## Ruddlesden-Popper Ba2ZrO4 in I4/mmm, Ni on Zr's site, in the growth that favours it most
r²SCAN with HSE06 band edges results
remark: further charges may be stable
defect formation energy of the 0 charge state for EF at the valence band edge: 0.89 eV

## Ca2SnO4 in Cmce, holes
HSE06 with spin–orbit coupling results
peak thermoelectric power factor per relaxation time at 300 K: 21 ×10¹⁰ W/(m K² s)
peak thermoelectric power factor per relaxation time at 600 K: 35 ×10¹⁰ W/(m K² s)
peak thermoelectric power factor per relaxation time at 900 K: 40 ×10¹⁰ W/(m K² s)

## FeNb4C2 in Cmcm
r²SCAN with spin–orbit coupling results
magnetic anisotropy constant K: 0.33 MJ/m³
μ₀H_a: 4.0 T

## Ti3CaO7 in Pnma
r²SCAN results
hole Fröhlich coupling constant: 4.77
hole polaron binding energy: 386 meV